DFT results

PW91 gives BaCaHf2O6 (P4/mmm) an electron band mass of 0.49 mₑ. DFT (PBEsol) gives KTaO3 (Pm-3m) (at 4 GPa) a ρ of 7.166 g/cm^3, an average nearest-neighbor distance of 2.144 Å and a mean distance between the potassium site and the 3 closest atoms of 2.800 Å. When KTaO3 (perovskite type, Pm-3m) at ambient pressure is measured, the density is 7.013 g/cm³ (X-ray cell volume).